Compound	Case	Method	Mean length of its Si-Si bonds to the surface (before the kick) [Å]	Si-Cl bond length within the group (before the kick) [Å]	Total QTAIM charge of the group prior to recoil [e]
H-passivated Si(100)-2×1 (one H on every dimer atom) after H-to-Cl exchange at an areal density of 6.8 nm⁻²	recoil ejection of SiCl from the surface, kick along the outward normal to the group SiCl as a whole, which has 3 Si-Si bonds to the surface and whose Si lies 1.94 Å below the highest atom, 1.18 nm² cell at 0 K	r2SCAN	2.37	2.06	-0.05